Calculated properties

compound & space group & functional & remark & result \\
\hline
Ba2Ir2S3O & Pm & DFT-HSE06 & doubtful: it includes the strain energy of another functional's geometry & enthalpy of formation -1.27 eV per atom \\
OsRuRh$_{8}$ & P2/m & DFT-r2SCAN & - & bulk modulus K 300 GPa \\